cadmium telluride, (110) biaxial strain, ε = -2% | bond-order (force field) | E(ε) − E(0): 5.509 meV per atom | average in-plane stress (σ_xx + σ_yy)/2 (tensile > 0): -1.297 GPa
indium antimonide, (001) biaxial strain, ε = +3% | r²SCAN | E(ε) − E(0): 11.02 meV per atom | average in-plane stress (σ_xx + σ_yy)/2 (tensile > 0): 1.647 GPa
Li2TlAlSe4 [I-4], -3% biaxial strain in the (001) plane | PBEsol+D3(BJ) | E(ε) − E(0): 4.739 meV per atom | average in-plane stress (σ_xx + σ_yy)/2 (tensile > 0): -1.108 GPa
ordered AlTlS₀.₅Se₁.₅ [P3m1], (0001) biaxial strain, ε = -3% | r2SCAN+SOC | E(ε) − E(0): 17.14 meV per atom | average in-plane stress (σ_xx + σ_yy)/2 (tensile > 0): -4.177 GPa
boron monoselenide [R3̄m], (0001) biaxial strain, ε = -0.8% | r2SCAN+D3(BJ) | E(ε) − E(0): 1.811 meV per atom | average in-plane stress (σ_xx + σ_yy)/2 (tensile > 0): -2.336 GPa
Be₂Zn₃Se₄Te [R3m], (112̄0) biaxial strain, ε = -1% | r2SCAN+D4 | E(ε) − E(0): 1.862 meV per atom | average in-plane stress (σ_xx + σ_yy)/2 (tensile > 0): -1.407 GPa
LiCu₂BiS₄ [I4̄2m], (001) biaxial strain, ε = +1.5% | HSE | E(ε) − E(0): 1.529 meV per atom | average in-plane stress (σ_xx + σ_yy)/2 (tensile > 0): 0.778 GPa
bismuth oxytelluride [I4/mmm], (001) biaxial strain, ε = +1.6% | r²SCAN | E(ε) − E(0): 5.680 meV per atom | average in-plane stress (σ_xx + σ_yy)/2 (tensile > 0): 2.732 GPa | electronic density of states near the Fermi level (within about 0.2 eV): 0.036 states/eV per atom
CsIrTe₂ [R3̄m], [0001] axis strained by +2.25%, remaining dimensions unchanged | r²SCAN | E(ε) − E(0): 2.867 meV per atom | axial stress under uniaxial loading (tensile positive): 1.290 GPa
sulfur [P3₂21], +1.5% [0001] uniaxial strain | r2SCAN+D3(BJ) | E(ε) − E(0): 2.313 meV per atom | axial stress under uniaxial loading (tensile positive): 2.079 GPa
Ca3AlGa2Si2NbO14 [C2], -0.5% uniaxial strain along [100] | GGA-PBEsol | E(ε) − E(0): 0.104 meV per atom | axial stress under uniaxial loading (tensile positive): -0.540 GPa
CdI2-type hafnium diselenide, -1.6% [112̄0] uniaxial strain | LDA | E(ε) − E(0): 2.468 meV per atom | axial stress under uniaxial loading (tensile positive): -1.820 GPa